Calculated properties

We ran PBEsol on Cd4Mg3Se2Te5 (R3m) and found that its K_0 is 41 GPa.

When KZnSO4F (C2/c) is calculated with r²SCAN+D3(BJ)-ATM (remark: doubtful), the orientationally averaged effective hole mass (harmonic average) is 3.218 m_e.